crystal  symmetry  case  theory  remark  result
RuSiTi  Pnma  at the r2SCAN equilibrium geometry, lattice constants ordered b < a < c  r²SCAN + Boltzmann transport with a constant mean free path  this method missed its lab check; the mean Hall coefficient's sign depends on the scattering that is assumed  ordinary low-field Hall coefficient RH for B ∥ a at 295 K (negative for electrons) 7.55 ×10⁻¹⁰ m³/C; ordinary low-field Hall coefficient RH for B ∥ b at 295 K (negative for electrons) -18.6 ×10⁻¹⁰ m³/C; low-field ordinary Hall coefficient RH at 295 K for B ∥ c -22.3 ×10⁻¹⁰ m³/C; orientation-averaged normal Hall coefficient at 295 K (low field, negative for n-type conduction) -11.1 ×10⁻¹⁰ m³/C
CdZr  P4/nmm  relaxed using the r2SCAN functional  r²SCAN + Boltzmann transport with a constant relaxation time  this method missed its lab check on Hall coefficients for a constant mean free path; a component's sign depends on the scattering that is assumed  ordinary low-field Hall coefficient RH for B ∥ a at 295 K (negative for electrons) 5.92 ×10⁻¹⁰ m³/C; low-field ordinary Hall coefficient RH at 295 K for B ∥ c 0.298 ×10⁻¹⁰ m³/C; orientation-averaged normal Hall coefficient at 295 K (low field, negative for n-type conduction) 4.05 ×10⁻¹⁰ m³/C